According to HSE06, a nanosheet of Cr2I3Br3 has a net magnetization of 0.8 μ_B/atom.

At the B3LYP level, I substituting for Te in rock-salt SrTe [Fm-3m] (1 in 16) shows a calculated occupied-unoccupied gap of 0.000 eV, a net spin magnetization integrated over the cell of 1 μ_B and a largest single-site spin moment (m_max) of 0.014 μ_B.